hydroxylated (0001) surface of α-Al2O3 with a bridging OH density of 15.3 nm⁻², O atom (in CH3AlClO3; bonded to C and O; accepting an H bond from O) of the adsorbed product of the step O-AlMeCl* + O3 → O-AlCl(OOOMe)* (earlier: AlMe2Cl monomer binds at O-H and loses Me as CH4), at a coverage of 0.73/nm² by PBEsol ΔSCF on r2SCAN+rVV10 geometries (remark: its lab check passed, but had no case like this; the product may have lower forms; less sure, as electrons probably drifted into a level that the hole pulls down) -> O 1s binding energy (referenced to the vacuum level of the adsorbate-free surface, calibrated to one measured line) 537.47 eV, O 1s binding energy shift relative to the substrate peak 3.13 eV
adsorbate-free hexagonal La2O3(0001), O atom (bonded to H and C, and to La of the surface) of intact adsorbed acetic acid, at a coverage of 0.83/nm² by HSE06 ΔSCF on r2SCAN+rVV10 geometries (remark: its lab check passed, but had no case like this; at best metastable, as a reacted form is lower; a little less sure, as it converged slowly) -> O 1s binding energy (referenced to the vacuum level of the adsorbate-free surface, calibrated to one measured line) 536.99 eV
pristine MgO (100) facet, surface O atom (bonded to Mg, and to C of the adsorbate; 2.0 Å above the adsorbate-free surface's top heavy atom) beside intact adsorbed Mo(CO)6, at a coverage of 0.71/nm² by r2SCAN ΔSCF on r2SCAN+rVV10 geometries (remark: its lab check passed, but had no case like this; a bond of the surface opens) -> O 1s binding energy (referenced to the vacuum level of the adsorbate-free surface, calibrated to one measured line) 535.84 eV, O 1s binding energy shift relative to the substrate peak 1.97 eV, initial-state O 1s chemical shift referenced to the substrate signal 1.99 eV, final-state relaxation term in BE(O 1s) − BE(substrate O 1s) -0.02 eV
β-Si3N4 (0001) with surface densities of 6.0 nm⁻² for OH and 6.0 nm⁻² for NH, surface O atom (bonded to Si, and to B of the adsorbate; accepting an H bond from N; level with the adsorbate-free surface's top heavy atom) beside intact adsorbed BF3, at a coverage of 0.67/nm² by PBEsol ΔSCF on r2SCAN+rVV10 geometries (remark: its lab check passed, but had no case like this; the surface is metastable, as it has a lower form; a bond of the surface opens) -> O 1s binding energy (referenced to the vacuum level of the adsorbate-free surface, calibrated to one measured line) 536.94 eV
hydroxyl-covered monoclinic HfO2(-111) with OH densities of 2.3 nm⁻² (terminal) and 2.3 nm⁻² (bridging), O atom (in MoO2; bonded to Mo, and to Hf of the surface) of the adsorbed product of the step O-H* + O-MoO2Cl* → (O)2MoO2* + HCl (earlier: MoO2Cl2 binds at O-H and loses Cl as HCl), at a coverage of 0.76/nm² by HSE06 ΔSCF on r2SCAN+rVV10 geometries (remark: its lab check passed, but had no case like this; the product may have lower forms) -> O 1s binding energy (referenced to the vacuum level of the adsorbate-free surface, calibrated to one measured line) 535.28 eV, O 1s binding energy shift relative to the substrate peak 0.09 eV
SiO2 (amorphous, 4.1 surface F per nm²), O atom (bonded to C and Hf, and to Si of the surface) of intact adsorbed Hf(MeCp)2Me(OMe), at a coverage of 0.69/nm² by r2SCAN ΔSCF on r2SCAN+rVV10 geometries (remark: its lab check passed, but had no case like this; one small patch, and a learned potential made the glass; the surface is metastable, as it has a lower form; partly dissociated, with a bond stretched by over 18%) -> O 1s binding energy (referenced to the vacuum level of the adsorbate-free surface, calibrated to one measured line) 538.62 eV, O 1s binding energy shift relative to the substrate peak -0.18 eV, initial-state O 1s chemical shift referenced to the substrate signal 0.29 eV, final-state relaxation term in BE(O 1s) − BE(substrate O 1s) -0.47 eV
dimerized Si(100) (2×1) fully covered by OH/H pairs, one per dimer, with the OH groups in line along one side of the row, surface O atom (bonded to H and Si, and to In of the adsorbate; donating an H bond to O; 0.1 Å below the adsorbate-free surface's top heavy atom) beside intact adsorbed InCl3, at a coverage of 0.85/nm² by r2SCAN ΔSCF on r2SCAN+rVV10 geometries (remark: its lab check passed, but had no case like this; the surface is metastable, as it has a lower form) -> O 1s binding energy (referenced to the vacuum level of the adsorbate-free surface, calibrated to one measured line) 537.32 eV
hydroxylated m-ZrO2(-111) slab with 4.5 bridge-bonded OH per nm² of surface, surface O atom (bonded to H and 2 Zr; donating an H bond to O; 0.3 Å below the adsorbate-free surface's top heavy atom) beside intact adsorbed SiMe3(OEt), at a coverage of 0.75/nm² by HSE06 ΔSCF on r2SCAN+rVV10 geometries (remark: its lab check passed, but had no case like this; a bond of the surface opens) -> O 1s binding energy (referenced to the vacuum level of the adsorbate-free surface, calibrated to one measured line) 535.51 eV, O 1s binding energy shift relative to the substrate peak 0.88 eV
fluorinated bixbyite Y2O3(111), with 3.1 bridging F per nm², surface O atom (bonded to H and 3 Y; 0.5 Å below the adsorbate-free surface's top heavy atom) beside reacted EtSH (split into C2H5S (on Y) and H (on O)), coverage 0.52 per nm² by HSE06 ΔSCF on r2SCAN+rVV10 geometries (remark: its lab check passed, but had no case like this; other products may be lower) -> O 1s binding energy (referenced to the vacuum level of the adsorbate-free surface, calibrated to one measured line) 536.75 eV, O 1s binding energy shift relative to the substrate peak 2.84 eV
dimerized Ge(100) (2×1) fully covered by OH/H pairs, one per dimer, with the OH groups in line along one side of the row, surface O atom (bonded to Ge, and to Ti of the adsorbate; level with the adsorbate-free surface's top heavy atom) beside the adsorbed product of the step O-H* + Ti(NMe2)4 → O-Ti(NMe2)3* + HNMe2, at a coverage of 0.78/nm² by r2SCAN ΔSCF on r2SCAN+rVV10 geometries (remark: its lab check passed, but had no case like this; the product may have lower forms) -> O 1s binding energy (referenced to the vacuum level of the adsorbate-free surface, calibrated to one measured line) 534.77 eV
bare Mo(110), O atom (in C14H20HfO; bonded to C and Hf) of reacted Hf(MeCp)2Me(OMe) (rearranged), coverage 0.65 per nm² by PBEsol ΔSCF on r2SCAN+rVV10 geometries (remark: its lab check passed, but had no case like this; other products may be lower) -> O 1s core-level binding energy (CLBE, Fermi-level reference, aligned to one measured peak) 531.45 eV
Pt(111), with a quarter layer of O in fcc hollows (2×2), surface O atom (bonded to 2 Pt, and to Ru of the adsorbate; 0.3 Å above the adsorbate-free surface's top heavy atom) beside the adsorbed product of the step Ru(dmbd)(CO)3 → Ru(dmbd)(CO)2* + CO* (dmbd = 2,3-dimethylbutadiene), coverage 0.94 per nm² by RPBE ΔSCF on r2SCAN+rVV10 geometries (remark: its lab check passed, but had no case like this; the program warned about the relaxation's electronic state; the product may have lower forms) -> O 1s core-level binding energy (CLBE, Fermi-level reference, aligned to one measured peak) 529.70 eV
TiN(001)/a-ZrO2/TiN(001) MIM structure with 5.2 added oxygen atoms per nm², O atom (bonded to 1 H at 0.98 Å, 1 Ti at 2.18 Å and 2 Zr at 2.32 to 2.50 Å; bonded to the added H; 2.0 Å into the amorphous ZrO2 from the electrode's outer plane) at interstitial H (2.0 Å into the amorphous ZrO2 from the electrode's outer plane) in a stack by PBEsol ΔSCF on r2SCAN geometries (remark: atoms' shifts narrowly missed their lab check; one small model of the interface; the oxide's binding energies are probably too high) -> O 1s XPS peak position in binding energy (EF = 0, calibrated to one measured peak) 531.69 eV
Ru(0001), with a quarter layer of O in hcp hollows (2×2), surface O atom (bonded to 3 Ru, and to Ru of the adsorbate; 0.1 Å above the adsorbate-free surface's top heavy atom) beside intact adsorbed (benzene)(1,3-cyclohexadiene)ruthenium, coverage 0.99 per nm² by PBEsol ΔSCF on r2SCAN+rVV10 geometries (remark: its lab check passed, but had no case like this; partly dissociated, with a bond stretched by over 18%; at best metastable, as a reacted form is lower) -> O 1s core-level binding energy (CLBE, Fermi-level reference, aligned to one measured peak) 530.66 eV
non-crystalline InGaZnO4 carrying 6.9 OH per nm² of surface, surface O atom (bonded to Ga, and to Hf of the adsorbate; 0.6 Å below the adsorbate-free surface's top heavy atom) beside the adsorbed product of the step O-H* + O-Hf(NMe2)3* → (O)2Hf(NMe2)2* + HNMe2 (earlier: Hf(NMe2)4 binds at O-H and loses NMe2 as HNMe2), at a coverage of 0.86/nm² by HSE06 ΔSCF on r2SCAN+rVV10 geometries (remark: its lab check passed, but had no case like this; one small patch, and a learned potential made the glass; the surface is metastable, as it has a lower form; the product may have lower forms) -> O 1s binding energy (referenced to the vacuum level of the adsorbate-free surface, calibrated to one measured line) 534.34 eV, O 1s binding energy shift relative to the substrate peak -0.20 eV
hydroxylated rutile SnO2(110) with 4.7 terminal and 4.7 bridging OH per nm², surface O atom (bonded to 2 Sn, and to Al of the adsorbate; 0.7 Å below the adsorbate-free surface's top heavy atom) beside the adsorbed product of the step O-H* + AlMe3 → O-AlMe2* + CH4, at a coverage of 0.78/nm² by PBEsol ΔSCF on r2SCAN+rVV10 geometries (remark: its lab check passed, but had no case like this; the product may have lower forms) -> O 1s binding energy (referenced to the vacuum level of the adsorbate-free surface, calibrated to one measured line) 536.16 eV, O 1s binding energy shift relative to the substrate peak 0.22 eV